{"formula": "amorphous 3:1:1 indium-gallium-zinc oxide", "case": "O atom (bonded to 1 In and 2 Ga; 2.79 Å from the defect) at an O vacancy holding one H (charge +1; as H on metal; the missing O was bonded to 2 In and 1 Ga; nearest metals Ga at 1.8 Å, In at 2.1 Å, In at 2.6 Å, In at 3.2 Å and In at 3.7 Å)", "xc": "HSE06 on r2SCAN geometries", "remark": "such values missed their lab check; a learned potential made the glass", "¹⁷O NMR quadrupolar coupling parameter C_Q [MHz]": 3.90}
{"formula": "ferroelectric orthorhombic hafnium(IV) oxide", "case": "N atom occupying an O lattice site neighboring a Si atom occupying a Hf lattice site (N(O)–Si(Hf)), C1-symmetric defect at the 3-fold O site, q = +1", "xc": "PBEsol at r2SCAN's lattice", "average Si–O bond length over 3 bonds to the defect Si [angstrom]": 1.693, "N-O bond distance at the defect site [angstrom]": 1.523}
{"formula": "reaction Rh(cod)(Cp)* → Rh(cyclo[CCH2CH2CHCHCH2CH2CH])(Cp)* + H* on Rh(211) precovered with 11.2 H per nm²", "case": "1.78 nm² cell, cod: 1,5-cyclooctadiene", "xc": "harmonic transition-state theory on r2SCAN+rVV10//rev-vdW-DF2", "remark": "the same calculation in rev-vdW-DF2 missed its lab check on clean surfaces' barriers; the barrier may be too high, as the path starts above the reactants' lowest state; the slab's lower magnetic state isn't used; may be too fast, as any rise to the separated fragments isn't counted", "log10 of the probability of reaction per impinging gas molecule at 300 °C, provided the layer does not block it": 0.0}
{"formula": "AlEt3 adsorbed on Si(100)-(2×1), with one NH2 and one H on each dimer, and every NH2 on the same side of the row", "case": "coverage 0.85 per nm², intact", "xc": "ωB97M-V//r2SCAN+rVV10", "remark": "not checked against measurements; counts from the monomer, though the vapour can be largely dimers", "binding energy to the surface (negative if bound) [eV]": -1.56}
{"formula": "first intermediate in the aqueous cleavage of the Ge-Ge bond of Ge(GeH3)(OH)2-GeH3 (a cluster model of germanium) by OH⁻", "case": "1 further explicit water, etchant at 1 mol/L, associative path; at this point: adduct", "xc": "ωB97M-V/SMD//B3LYP-D4", "Wiberg bond index (WBI) for the Ge-Ge bond to the departing group": 0.90, "q_IAO(central Ge) [e]": 0.97, "leaving Ge atom charge (IAO) [e]": 0.19}
{"formula": "2H-molybdenum(IV) selenide", "case": "Pt atom occupying a Mo lattice site (Pt(Mo))", "xc": "HSE06", "remark": "spin-orbit coupling matters here, and is left out; less sure for a partly filled d or f shell", "(+1/0) charge transition level above the VBM [eV]": 0.14, "(+1/0) charge transition level below the CBM [eV]": 1.27, "(0/-1) charge transition level above the VBM [eV]": 0.69, "(0/-1) charge transition level below the CBM [eV]": 0.73}
{"formula": "Cu transport along the Σ11 (113)/[1-10] symmetric tilt grain boundary in face-centred cubic Ir", "xc": "RPBE", "remark": "the same calculation in r2SCAN missed its lab check", "energy of Cu in the substitutional position above its ground-state configuration there [eV]": 0.00, "energy of the Cu_Ir–V_Ir pair relative to the most stable Cu state there [eV]": 1.29}
{"formula": "amorphous form of Ga2O3", "case": "Ga atom (bonded to 4 O; 3.37 Å from the defect) at an O vacancy holding two H (charge +2; as one H on metal and a hydroxyl; the missing O was bonded to 3 Ga; nearest metals Ga at 1.7 Å, Ga at 2.1 Å, Ga at 2.9 Å, Ga at 3.3 Å and Ga at 3.4 Å)", "xc": "HSE06 on r2SCAN geometries", "remark": "such values missed their lab check; a learned potential made the glass", "C_Q(⁷¹Ga) [MHz]": 22.1}